First-principles data

r²SCAN+U predicts that Ca3Cr2O8 (calcium chromate(V)) (C2) has a magnetic moment of 0.15 μB per atom.

r²SCAN+U predicts that CuMnTe4O10 (P42/nbc) has a magnetic moment of 0.00 μB per atom.